MgYNi2Si2 (P-3m1), (10-10) surface, 17.4 Å film by DFT (LDA) (remark: doubtful: it includes the strain energy of another functional's geometry) → surface energy 2.23 J/m²
Ca2Bi2Se5 (P-3m1), substitutional cadmium impurity at the bismuth site, 1 of 8 replaced by rVV10 → substitution energy 0.71 eV
MgNi2O4 (Cmcm) by r2SCAN+rVV10 → density of states within about 0.4 eV of the Fermi level 0.217 states/eV per atom, spin polarisation near the Fermi level 97.97 %, largest spin moment on one atom 0.947 μB
AgCuF6(11-20) surface (R-3), 7.9-Å-thick slab by PBEsol+U → net moment 0.00 μB per atom
InGa2AlO6 (R-3) by DFT-PBEsol → energy of formation -2.06 eV per atom
La4Pd2Ag5 (P2/m), (100) surface, 7.4 Å film by DFT-HSE06 (remark: doubtful: it includes the strain energy of another functional's geometry) → surface energy 1.02 J/m²
Cd2In2O5 (R3m) by DFT-HSE06 → energy of formation -1.31 eV per atom
Li2NbOsO6 (R-3), substitutional vanadium impurity at the osmium site, 1 of 4 replaced by DFT-r2SCAN (remark: not the ground state; doubtful) → substitution energy -4.62 eV
CoPtNiSi3 (R3m) by r2SCAN+rVV10 → volume 13.4 Å³ per atom
stannite-type Cu2CdSnSe4, substitutional chromium impurity at the copper site, 1 of 10 replaced by B1WC (remark: doubtful: the k-mesh, or the interpolation on it, may be too coarse) → calculated widest gap near the Fermi level 0.603 eV, calculated gap between filled and empty levels 0.603 eV, net spin moment of the cell 3 μB, largest spin moment on one atom 3.720 μB [experimental value: undoped Cu2CdSnSe4 (I-42m): band gap = 0.9 eV]
AuAg4(110) surface (I4/mmm), 8.1-Å-thick slab by DFT-r2SCAN (remark: doubtful) → density of states within about 0.2 eV of the Fermi level 0.297 states/eV per atom
Y2SbTe(110) surface (P4/mmm), 18.3-Å-thick slab by DFT-HSE06 (remark: doubtful) → work function 3.18 eV
La3CuGeS7 (P63), substitutional silver impurity at the copper site, 1 of 4 replaced by GAM → calculated widest gap near the Fermi level 1.604 eV, calculated gap between filled and empty levels 1.604 eV [experimental value: undoped La3CuGeS7 (hexagonal, P63): band gap = 2.57 eV (approximate value)]
Ag3ZnIn3 (P63/mmc) by DFT-r2SCAN → volume 20.4 Å³ per atom
LaY4(10-11) surface (R-3m), 9.2-Å-thick slab by TASK → work function 2.68 eV
L10 MnAl by vdW-DF2 → density of states within about 0.4 eV of the Fermi level 0.639 states/eV per atom, spin polarisation near the Fermi level -29.50 %, largest spin moment on one atom 2.271 μB [experimental value: MnAl (τ, P4/mmm): ordered moment = 1.94 μB (for Mn)]
Ba3Sr3Au4Zn4As8 (C2/m) by PET-MAD-S 1.6+D3(BJ) (machine-learned potential) → bulk modulus 58 GPa
TaPtS2Se2 (Cm), atomically thin sheet, 1 monolayer by HSE06+D3(BJ) (remark: doubtful) → work function 4.71 eV
BaMg2Ag4Zn (R-3m) by BEEF-vdW (remark: doubtful: it includes the strain energy of another functional's geometry) → energy of formation -0.15 eV per atom
Ti2ZrMoTe8 (P2/m), sheet, 2 layers by rVV10 (remark: not the ground state) → density of states within about 0.2 eV of the Fermi level 0.524 states/eV per atom, largest spin moment on one atom 1.162 μB
Mg5ZnO6 (R32), substitutional hydrogen impurity at the oxygen site (site 1 of 3), 1 of 24 replaced by DFT-PBEsol → calculated widest gap near the Fermi level 2.817 eV, calculated gap between filled and empty levels 0.000 eV
Cd3Hg2S2Te3 (R3m) by DFT-r2SCAN → energy of formation -0.44 eV per atom
In2GaAl4P7 (Imm2), neutral gallium antisite on the phosphorus site (next to 4 Al), 28-atom simulation cell, with respect to the elemental phases by DFT-HSE06 (remark: doubtful: it includes the strain energy of another functional's geometry) → defect formation energy 3.94 eV
Sc4Ag2CuAl (R-3m) by DFT-PBEsol → lowest optical phonon at the zone centre (negative if imaginary) 62.56 cm⁻¹